Computed values

formula	symmetry	system	theory	remark	result
amorphous ternary oxide containing indium and zinc in a mole ratio of 1 to 5	-	O atom (bonded to 1 In and 3 Zn; 2.42 Å from the defect) at an O vacancy (charge +2; the missing O was bonded to 1 In and 3 Zn; nearest metals Zn at 2.0 Å, Zn at 2.2 Å, Zn at 2.5 Å, In at 2.6 Å and In at 3.3 Å)	LAK on r2SCAN geometries	such values missed their lab check; a learned potential made the glass	C_Q(¹⁷O) -1.95 MHz
polar orthorhombic (Pca21) Hf0.5Zr0.5O2 with Sc on 12.5% of the cation sites and Mo on 6.25% of the cation sites	-	stress-free, one quasi-random Hf13Zr13Sc4Mo2O64 cell	r²SCAN	not checked against measurements	direction-averaged optical permittivity 5.04
zinc-blende gallium monoarsenide	F-43m	Co_Ga center, charge -1, spin 3/2, about Td symmetry, nucleus: Ga with 4 As at 2.45 to 2.46 Å, 6.92 Å from the atom with the most spin, mean of 12 alike	DD-PBE0 on HSE06 geometries	the isotropic part lacks core polarization	isotropic hf interaction constant a of ⁶⁹Ga 1.46 MHz; anisotropic part (A∥ − a_iso)/2 of the ⁶⁹Ga hyperfine interaction 0.09 MHz
bare a-Al2O3 surface	-	C atom (bonded to 2 H, C and Zn, and to Al of the surface) of intact adsorbed ZnEt2, surface coverage 0.90 nm⁻²	r2SCAN+rVV10	one small patch, and a learned potential made the glass; at best metastable, as a reacted form is lower; a bond of the surface opens	shortest C–H bond 1.10 Å; maximum C–H bond length 1.11 Å; d(C–C) 1.54 Å; carbon–zinc bond length 2.16 Å; d(C–Al_surf) 2.09 Å; vertical distance above the highest heavy atom of the adsorbate-free surface 1.8 Å